formula & symmetry & case & functional & remark & result \\
\hline
bare Mo(110) slab & - & inhibitor layer of pinacolborane (bound by HBpin → BC6H12O2* + ½ H2), 1.54 nm² supercell & rev-vdW-DF2//r2SCAN+rVV10 & r2SCAN+rVV10 missed its lab check on layers' densities and losses; this form may be reached only by further steps & reaction energy per newly adsorbed molecule as the surface density rises from 0 to 0.7 molecules/nm² -1.89 eV; reaction energy per newly adsorbed molecule as the surface density rises from 0.7 to 1.3 molecules/nm² -1.93 eV; reaction energy per newly adsorbed molecule as the surface density rises from 1.3 to 2 molecules/nm² -1.71 eV; reaction energy per newly adsorbed molecule as the surface density rises from 2 to 2.6 molecules/nm² -1.87 eV \\
reduced-density amorphous InGaZnO$_{4}$ (ρ = 4.75 g cm⁻³) & - & O atom (bonded to 1 In, 1 Ga and 1 Zn; 3.27 Å from the defect) at interstitial H (charge -1; as a hydroxyl; nearest metals Zn at 2.5 Å, In at 2.7 Å, In at 2.7 Å, Ga at 2.9 Å and Ga at 3.6 Å) & HSE06 on r2SCAN geometries & such values missed their lab check; a learned potential made the glass; it may ionize in a larger cell; metals trap two of the electrons, and in HSE06 such forms are almost never as stable as charge +1 & ¹⁷O quadrupole coupling C_Q (eQV_zz/h) -4.07 MHz \\
hydroxylated monoclinic ZrO2(001), with 7.5 bridging OH per nm² & - & reaction O-H* + Hf(NMe2)4 → O-Hf(NMe2)3* + HNMe2 (first ligand exchange), 1.07 nm² cell & RPBE//r2SCAN+rVV10 & not checked against measurements; crowded by its periodic images & E$_{ads}$ of the unreacted molecule (negative = bound) 1.71 eV \\
amorphous CaMgSi2O6 & - & reaction Ca-O + H2O → Ca-OH + H-O of one molecule with one Ca-O bond, at one 2.27 Å bond picked as typical, with the attacked Ca bonded to 6 O, and the leaving O to 1 Si and 2 Ca at angles of 117° and 135° to the bond & r2SCAN+rVV10 & this method missed its lab check on reaction energies; a learned potential made the glass; other bonds change too; the search is unsure in glasses with a metal; the attacked bond doesn't fully break & Gibbs free energy of reaction at 25 °C with each gas at 1 bar 0.95 eV; Gibbs free energy of reaction at 400 °C with each gas at 1 bar 1.57 eV; Gibbs free energy of reaction at 900 °C with each gas at 1 bar 2.35 eV \\
gas-phase reaction Hf(OMe)3(OtBu) → Hf(OH)(OMe)3 + Me2C=CH2 & - & - & PBE0-D3(BJ) & not checked against measurements & single-step enthalpy barrier at 298 K 247.3 kJ/mol; Δ‡S (one step, 298 K, 1 bar) 5 J/(mol K) \\
gas-phase dissociation 1-C4F8 → CF3CF2CFCF + F & - & parent molecule: octafluoro-1-butene & ωB97M-V//ωB97X-D3(BJ) & not checked against measurements & bond dissociation energy D_0 5.49 eV \\
the reaction Ni(Cp)* → Ni* + (Cp)* on Ni/Si-terminated NiSi(111) & - & - & r2SCAN+rVV10//rev-vdW-DF2 & the same calculation in rev-vdW-DF2 missed its lab check & activation energy (E$_{a}$) relative to the adsorbed reactant state 1.10 eV \\
hydroxylated alpha-phase Al$_{2}$O$_{3}$ (0001) with 15.3 × 10¹⁴ bridging OH groups per cm² & - & C atom (in C2H6AlO3; bonded to 3 H and O) of the adsorbed product of the step O-AlMe2* + O3 → O-AlMe(OOOMe)* (earlier: AlMe3 monomer binds at O-H and loses Me as CH4), areal coverage of 0.73 per square nanometer & HSE06 ΔSCF on r2SCAN+rVV10 geometries & its lab check passed, but had no case like this; the product may have lower forms & E$_{B}$(C 1s) (adsorbate-free surface E$_{vac}$ = 0, calibrated to one experimental line) 290.77 eV \\
gaseous VOBr & - & name: bromooxovanadium & binary-encounter-Bethe (BEB) theory on Hartree-Fock orbitals with an ωB97M-V threshold & not checked against measurements; Hartree-Fock's electronic state may differ from DFT's & total electron-impact ionization cross section Q$_{ion}$(70 eV) 8.60 Å²; total electron-impact ionization cross section Q$_{ion}$(100 eV) 8.38 Å²; total electron-impact ionization cross section Q$_{ion}$(200 eV) 6.77 Å²; total electron-impact ionization cross section Q$_{ion}$(500 eV) 4.08 Å²; total electron-impact ionization cross section Q$_{ion}$(1000 eV) 2.51 Å² \\
α-quartz SiO$_{2}$(0001) with a surface concentration of geminal silanols of 9.7 × 10¹⁴ cm⁻² & - & ordered monolayer of the aminosilane C15H35NOSi (O-H* + R-SiMe2(NMe2) → O-SiMe2R* + HNMe2, R = 11-hydroxyundecyl), areal density 1.95 nm⁻², 2-molecule supercell & optB88-vdW on rev-vdW-DF2 geometries & not checked against measurements & ΔE$_{rxn}$ per molecule (vs uncoated surface + gas, negative if favourable) -1.75 eV \\
wurtzite Zn0.67Mg0.33O with S on 4.17% of the anion sites & - & stress-free, one quasi-random Zn32Mg16O46S2 cell & DFT-LDA & not checked against measurements & cell length a 3.227 Å; c 5.153 Å \\
gas-phase dissociative ionization e⁻ + SnMe(NH2) → Sn(NH2)⁺ + CH3 + 2 e⁻ & - & - & CCSD(T)//ωB97X-D3(BJ) & not checked against measurements & thermodynamic threshold energy at 0 K 9.07 eV \\
Cu (copper) & Fm$\bar{3}$m, no. 225 & free-standing (110) nanofilm (thickness 5.06 nm), 40 monolayers, 300 K, transport along [1$\bar{1}$0], projected onto atomic spheres & r²SCAN & - & G$_{surf}$/G$_{total}$ (ballistic, surface states having over 75% of their weight within 5 Å of the surface) 1 % \\
Si (silicon) & - & N-Sn pair (N$_{Si}$–Sn$_{Si}$), charge 0, spin 1/2, about C3v symmetry, nucleus: Si with 4 Si at 2.34 to 2.36 Å, 3.94 Å from the atom with the most spin, mean of 3 alike & HSE & the isotropic part lacks core polarization & isotropic hyperfine interaction with the ²⁹Si nucleus -20.7 MHz; ²⁹Si dipolar hyperfine coupling T (A∥ = a$_{iso}$ + 2T) -2.34 MHz \\
Ag solute at the CSL-matched Cu(111)‖Ru(0001) interface & - & solute coverage 1 atom per 0.72 nm², 13:12 coincidence cell, 16.1° rotation, Ru strained -2.7% and -2.7% & RPBE & the same calculation in r2SCAN missed its lab check; an idealized interface, with no sites tried inside the Ru; the conductor would break within itself first & Rice-Wang change in work of separation per solute atom, solute on the Ru fracture surface (negative if embrittling) -0.39 eV \\
gas-phase reaction V(OEt)4 + H2O → V(OH)(OEt)3 + EtOH & - & - & PBE0-D3(BJ) & - & magnitude of the imaginary frequency at the transition state 974 cm⁻¹; breaking O-H bond length in the transition state 1.210 Å; breaking V-O bond length in the transition state 1.983 Å; TS O-H bond distance (bond being made) 1.192 Å; TS V-O bond distance (bond being made) 2.034 Å \\
4H-SiC(0001), with one OH on each top Si atom & - & reaction O-H* + Hf(NMe2)4 → O-Hf(NMe2)3* + HNMe2 (first ligand exchange), 0.98 nm² surface cell & r2SCAN+rVV10 & on the hexagonally stacked one of this polytype's two terraces; other bonds change too & difference in zero-point energy between the separated products and the separated reactants (products minus reactants) 0.04 eV \\
gaseous HfF4⁻ & - & doublet, anion of: hafnium tetrafluoride & ωB97X-D3(BJ) & - & ZPE 0.171 eV; harmonic wavenumber of the highest-frequency mode 568 cm⁻¹ \\
a-Si$_{2}$N$_{2}$O surface with 1.7 NH$_{2}$ nm⁻², 3.4 OH nm⁻² and 3.4 NH nm⁻² & - & MoO2Cl2 adsorbed on a full inhibitor layer of (dimethylamino)trimethylsilane (bound by SiMe3(NMe2) + H* → SiC3H9* + C2H7N; 2.5 per nm²), 1.18 nm² supercell & rev-vdW-DF2//r2SCAN+rVV10 & not checked against measurements; one patch of a glass that a learned potential made; the slab has a lower form & energy change on adsorption of the intact molecule (negative if bound) -0.37 eV \\
stepped Ir(211) with one top-plane Ir atom replaced by Pt & - & - & RPBE on rescaled rev-vdW-DF2 geometries & the same calculation in rev-vdW-DF2 missed its lab check on pure metals & E$_{sub}$ (Pt replacing Ir, solid Pt and Ir as references) -0.60 eV; energy change on moving the impurity to this site from an equivalent site 4.6 Å below the surface -0.87 eV \\
Co(0001) (clean surface) & - & surface Co atom (bonded to 9 Co, and to C of the adsorbate; level with the adsorbate-free surface's top heavy atom; one of 6 alike) beside reacted GaMe3 (split into CH3Ga (on Co) and 2 × CH3 (on Co)), areal coverage of 1.19 per square nanometer & r2SCAN ΔSCF on r2SCAN+rVV10 geometries & its lab check passed, but had no case like this; its calibration, in a metal, may not carry over; other products may be lower; about the mean of a spin-split line & Fermi-referenced Co 2p3/2 XPS binding energy calibrated to a single measured peak 778.36 eV \\
glassy Nb$_{2}$O$_{5}$ & - & reaction Nb-O + H2O → Nb-OH + H-O of one molecule with one Nb-O bond, representative scissile bond of 2.05 Å, attacked Nb center 7-fold coordinated by O, departing O 2-fold by Nb with a bond angle of 110° & rev-vdW-DF2 on r2SCAN+rVV10 geometries & not checked against measurements; a learned potential made the glass; other bonds change too; the search is unsure in glasses with a metal & encounter complex energy relative to the infinitely separated molecule and glass -0.76 eV \\
reaction Rh(C2H4)2(acac)* → Rh(C2H4)(acac)* + C2H4* on Rh(111) & - & acac: acetylacetonate & RPBE//rev-vdW-DF2 & this method puts whole depositions too far uphill & reaction energy relative to isolated adsorbed species, without coadsorbate interactions -0.20 eV \\
3C-GaP & - & technetium at the gallium position, total magnetic moment 1 μB for q = +1 and 0 μB for q = 0 & HISS & such values missed their lab check & vertical PL energy, conduction band electron captured by the defect at q = +1 2.08 eV; vertical optical ionization energy, electron to the conduction band, initial charge state 0 2.29 eV; E$_{em}$ for hole capture at q = 0 (vertical, if radiative) 0.25 eV; vertical photoionization energy for hole emission from charge state +1 0.46 eV \\
a-In-Zn-O (cation ratio In:Zn = 2:1) & - & O atom (of a hydroxyl; neighbours Zn at 2.02 Å (which has 4 O), Zn at 2.13 Å (5 O), In at 2.24 Å (6 O); H at 0.982 Å; 0.98 Å from the defect) at interstitial H (charge +1; as a hydroxyl; nearest metals Zn at 2.3 Å, In at 2.6 Å, In at 2.6 Å, Zn at 2.6 Å and In at 2.9 Å) & HSE06 ΔSCF on r2SCAN geometries & a learned potential made the glass; without the cell's charged background, about 0.2 eV higher per unit of positive charge & ΔBE(O 1s) relative to the O mean in the defect-free film 1.66 eV \\
amorphous Si3N4 with 4.3 NH2 and 4.3 NH per nm² & - & reaction C6H4N3* + H2O → benzotriazole + OH* at a full inhibitor layer of benzotriazole (bound by benzotriazole + NH2* → C6H4N3* + NH3; 3.4 per nm²), 1.16 nm² cell & optB88-vdW//r2SCAN+rVV10 & r2SCAN+rVV10 missed its lab check on layers' densities and losses; its edge-sharing tetrahedra may be unusually reactive; one patch of a glass that a learned potential made; the slab has a lower form & reaction energy to the adsorbed products, relative to the separated reactants -0.70 eV; ΔE, separated reactants → separated products -0.14 eV; energy required to desorb the gaseous product 0.56 eV \\
pair of neutral Sc and Ni atoms in vacuum & - & lowest state found, φ defined by V(r) = (Z_1Z_2e²/4πε_0r)φ(r) & scalar-relativistic r2SCAN & not checked against measurements & screening function Φ(R = 0.5 Å) 0.0632; screening function Φ(R = 0.6 Å) 0.0387; screening function Φ(R = 0.7 Å) 0.0243; screening function Φ(R = 0.8 Å) 0.0159; screening function Φ(R = 0.9 Å) 0.0106; screening function Φ(R = 1 Å) 0.00699 \\
Si dangling bond with mixed back-bonding (two C, one N) near nitrided-SiO$_{2}$-covered 4H-SiC(11$\bar{2}$0) & - & 0.6 Å into the 4H-SiC from interface 1, total charge 0, reaction: Si-H + HCl → Si-Cl + H2 & r²SCAN & one path at one site in one model; not checked against measurements & activation energy of the forward reaction 0.62 eV; activation energy of the reverse reaction 1.66 eV; energy of reaction (final minus initial state) -1.04 eV \\
2D In$_{2}$Se$_{3}$ (monolayer, structure type α-In$_{2}$Se$_{3}$) & - & relaxed from a polar start, fourfold metal below and sixfold above & r²SCAN & not checked against measurements & lattice constant 4.053 Å; height difference h between the uppermost and lowermost atomic planes 6.74 Å; height of the middle anion above the metals' mean 0.413 Å; out-of-plane dipole moment per unit area P_2D (positive upward) -11.89 pC/m; electrostatic potential offset of the upper vacuum from the lower vacuum -1.343 V \\
amorphous oxide with a metal composition of In:Ga:Zn = 5:1:6 & - & Zn atom (bonded to 3 O; to 4 O without the defect; 3.18 Å from the defect) at an O vacancy holding two H (charge +2; as one H on metal and a hydroxyl; the missing O was bonded to 1 In, 1 Ga and 1 Zn; nearest metals Zn at 1.7 Å, Ga at 2.0 Å, In at 2.8 Å, Zn at 3.3 Å and Zn at 3.3 Å) & LAK on r2SCAN geometries & such values missed their lab check; a learned potential made the glass & ⁶⁷Zn quadrupole coupling C_Q (eQV_zz/h) 51.0 MHz \\
fluorite-type niobium dihydride & - & structure optimized with r2SCAN & LAK + Boltzmann transport with a constant relaxation time & the same calculation in r2SCAN missed its lab check on Hall coefficients for a constant mean free path & ordinary low-field Hall coefficient R$_{H}$ at 295 K (negative for electrons) -1.73 ×10⁻¹⁰ m³/C \\
AlOF in the amorphous phase & - & reaction Al* + F* + HCl(g) → AlCl* + HF(g) at a top Al atom (originally bonded to 4 F and 2 O), on a reconstructed surface, cell area 1.39 nm² & RPBE//r2SCAN+rVV10 & not checked against measurements; one site of one small amorphous model & reaction energy for uptake of the ligand 0.43 eV \\